Simulation summary

With ωB97M-V/SMD//B3LYP-D4, we obtain for the second transition state in the aqueous cleavage of the Mo-O bond of MoO2(OH)-OMoO2OH (a cluster model of MoO3) by HO2⁻ (keeping its O-O bond) (3 further explicit waters, etchant at 1 mol/L, a path on which the metal first binds the new group; at this point: H transfer) a Wiberg bond index of the Mo–O bond to the leaving group of 0.70.